Calculations on an O atom (bonded to 2 In and 2 Zn; 3.79 Å from the defect) at an O vacancy (charge +2; the missing O was bonded to 1 In and 2 Zn; nearest metals In at 2.2 Å, Zn at 2.4 Å, Zn at 2.5 Å, Ga at 2.7 Å and Ga at 2.8 Å) in non-crystalline InGaZnO4 with LAK on r2SCAN geometries (remark: such values missed their lab check; a learned potential made the glass) yield a ¹⁷O quadrupolar coupling constant C_Q of 3.09 MHz.